We ran HSE06 ΔSCF on r²SCAN+rVV10 geometries on a surface O atom (bonded to Si, and to Si of the adsorbate; 0.4 Å below the adsorbate-free surface's top heavy atom) beside the adsorbed product of the step O-H* + SiMe3(OMe) → O-SiMe2(OMe)* + CH4 on amorphous SiO2 with a surface OH density of 4.1 nm⁻² (adsorbed at an areal density of 0.69/nm²) (remark: its lab check passed, but had no case like this; one small patch, and a learned potential made the glass; the surface is metastable, as it has a lower form; the product may have lower forms) and found that its binding energy E_b of the oxygen 1s level with respect to the vacuum level of the surface without adsorbates (calibrated to one measured line) is 537.80 eV and its O 1s binding energy shift relative to the substrate peak is -0.37 eV.